{"formula": "Cu₂LuSi₂", "sg": "#139", "case": "neutral antisite Cu on the Si sublattice, relative to the pure elements, supercell of 25 atoms", "xc": "DFT-PBEsol", "energy of formation [eV]": 1.15}
{"formula": "Zn₄Au₃Ba₂Ge", "sg": "#115", "case": "neutral Au self-interstitial, relative to the pure elements, supercell of 30 atoms", "xc": "r2SCAN+SOC", "remark": "doubtful: it includes the strain energy of another functional's geometry", "energy of formation [eV]": 0.98}
{"formula": "Sr₂N₂Cl", "sg": "#15", "case": "neutral antisite Cl on the N sublattice, relative to the pure elements, supercell of 30 atoms", "xc": "DFT-r2SCAN", "energy of formation [eV]": 0.59}
{"formula": "ordered Cs₂AuAs₀.₅Sb₀.₅", "sg": "#38", "case": "neutral antisite As on the Sb sublattice, relative to the pure elements, supercell of 32 atoms", "xc": "DFT-PBEsol", "energy of formation [eV]": 0.08}
{"formula": "Pd₇Y", "sg": "#225", "case": "neutral H at an interstitial site, 32-atom host supercell, Pd-rich regime", "xc": "DFT-PBEsol", "energy of formation [eV]": -0.49}
{"formula": "Ni₁₂Pt₂Si₇", "sg": "#174", "case": "neutral vacant Pt site (site 2 of 2), relative to the pure elements, supercell of 42 atoms", "xc": "TM", "remark": "doubtful: it includes the strain energy of another functional's geometry", "energy of formation [eV]": 1.75}
{"formula": "KCdN3O6", "sg": "R3", "case": "neutral O interstitial, 33-atom cell, from the pure elements", "xc": "DFT-HSE06", "energy of formation [eV]": -0.32}
{"formula": "Pt5InBi", "sg": "P4/mmm", "case": "neutral Pt vacancy (10-fold site), 28-atom cell, from the pure elements", "xc": "DFT-HSE06", "remark": "doubtful: it includes the strain energy of another functional's geometry", "energy of formation [eV]": 0.98}
{"formula": "AlInCd₃O₆", "sg": "#160", "case": "neutral vacant Cd site (site 1 of 3), relative to the pure elements, supercell of 33 atoms", "xc": "MACE-MPA-0 (machine-learned potential)", "energy of formation [eV]": 4.22}
{"formula": "NiYSi", "sg": "#109", "case": "neutral vacant Y site, relative to the pure elements, supercell of 30 atoms", "xc": "DFT-PBEsol", "energy of formation [eV]": 4.79}
{"formula": "CsTe₂O₆", "sg": "#227", "case": "neutral Te self-interstitial, relative to the pure elements, supercell of 36 atoms", "xc": "DFT-r2SCAN", "remark": "doubtful", "energy of formation [eV]": 2.76}
{"formula": "Cd₃Mg₃STe₅", "sg": "#156", "case": "neutral vacant Cd site (next to 3 S and 1 Te), relative to the pure elements, supercell of 48 atoms", "xc": "SevenNet-l3i5 (machine-learned potential)", "energy of formation [eV]": 1.79}
{"formula": "Ti3HfCN3", "sg": "Pm-3m", "case": "neutral N vacancy, 32-atom cell, from the pure elements", "xc": "SevenNet-0 (machine-learned potential)", "energy of formation [eV]": 3.30}
{"formula": "InZnY₂", "sg": "#225", "case": "neutral H at an interstitial site, relative to the pure elements, supercell of 32 atoms", "xc": "DFT-r2SCAN", "energy of formation [eV]": -0.05}
{"formula": "Zn₃Pt₁₂Nb", "sg": "#123", "case": "neutral antisite Pt on the Zn sublattice (site 2 of 2), relative to the pure elements, supercell of 32 atoms", "xc": "r2SCAN-L", "remark": "doubtful: it includes the strain energy of another functional's geometry", "energy of formation [eV]": 1.55}
{"formula": "Al₅Mn₂V", "sg": "#139", "case": "neutral H at an interstitial site, relative to the pure elements, supercell of 32 atoms", "xc": "DFT-PBEsol", "energy of formation [eV]": 0.31}